Calculations on β-gallium(III) selenide with r²SCAN yield a shortest Ga–neighbor distance in the first coordination shell of 2.336 Å and a longest Ga–neighbour distance in the first coordination sphere of 2.470 Å.

With r²SCAN, we obtain for Ga3AuCa2 in Cm a shortest Ga–neighbor distance in the first coordination shell of 2.607 Å.

With HSE, we obtain for Ga2CuLiSe2S2 in C2 (remark: doubtful: two programs disagree under PBEsol) a shortest Ga–neighbor distance in the first coordination shell of 2.303 Å.